Computed values

When the gas-phase ion-pair formation e⁻ + BHEt2 → BHEt⁺ + C2H5⁻ + e⁻ is calculated with CCSD(T)//ωB97X-D3(BJ) (remark: not checked against measurements), the thermochemical threshold at 0 K is 11.37 eV.
When the electron-induced dipolar dissociation of gaseous SnCl3(OSiH3) into Cl⁻ and SnCl2(OSiH3)⁺ is calculated with ωB97M-V//ωB97X-D3(BJ) (remark: not checked against measurements), the thermochemical threshold at 0 K is 8.45 eV.
When dissociative ionization of gaseous IrI(CO) to IrI⁺ + CO + 2e⁻ by electron impact is calculated with r²SCAN-D4//ωB97X-D3(BJ) (remark: not checked against measurements; a ground state's spin is unsure), the thermochemical threshold at 0 K is 11.29 eV.
When the gas-phase electron-impact dissociative ionization e + SiHFCl2 → SiHFCl⁺ + Cl + 2e is calculated with B2GP-PLYP-D3(BJ)//ωB97X-D3(BJ) (remark: not checked against measurements), the thermochemical threshold at 0 K is 12.80 eV.
When the gas-phase dissociative electron attachment e⁻ + GaH(NMe3) → GaH⁻ + NMe3 is calculated with ωB97M-V//ωB97X-D3(BJ) (remark: not checked against measurements), the thermochemical threshold at 0 K is 0.52 eV.
We ran PBE0-D3(BJ)//ωB97X-D3(BJ) on the gas-phase dissociative electron attachment e⁻ + LuBr2 → LuBr + Br⁻ (remark: not checked against measurements) and found that its thermochemical threshold at 0 K is 0.68 eV.
When the electron-attachment-induced cleavage of vapor-phase AuCl(C2H4) into neutral Au(C2H4) and the atomic chlorine anion is calculated with r²SCAN-D4//ωB97X-D3(BJ) (remark: not checked against measurements), the thermochemical threshold at 0 K is 1.01 eV.
We ran r²SCAN-D4//ωB97X-D3(BJ) on the gas-phase dissociative ionization e⁻ + Mo(iPrCp)2H → Mo(iPrCp)H + iPrCp⁺ (rearranged) + 2 e⁻ (remark: not checked against measurements; a ground state's spin is unsure) and found that its thermochemical threshold at 0 K is 11.85 eV.
We ran PBE0-D3(BJ)//ωB97X-D3(BJ) on the gas-phase dissociative electron attachment e⁻ + 1-C4F8 → CF2CFCF2 + CF3⁻ (parent molecule: octafluoro-1-butene) (remark: not checked against measurements) and found that its thermochemical threshold at 0 K is 1.87 eV.
We ran B2GP-PLYP-D3(BJ)//ωB97X-D3(BJ) on the fragmentation of gaseous P(NCO)3 into P(NCO)2 and NCO⁻ upon electron capture (remark: not checked against measurements) and found that its thermochemical threshold at 0 K is 0.12 eV.
We ran CCSD(T)//ωB97X-D3(BJ) on the gas-phase dissociative ionization e⁻ + AlH(nBu) → AlH⁺ + nBu + 2 e⁻ (remark: not checked against measurements) and found that its thermochemical threshold at 0 K is 10.03 eV.
We ran ωB97M-V//ωB97X-D3(BJ) on the gas-phase dissociative electron attachment e⁻ + Ga(vinyl) → Ga⁻ + C2H3 (remark: not checked against measurements; an atom's spin-orbit lowering may be too small) and found that its thermochemical threshold at 0 K is 2.86 eV.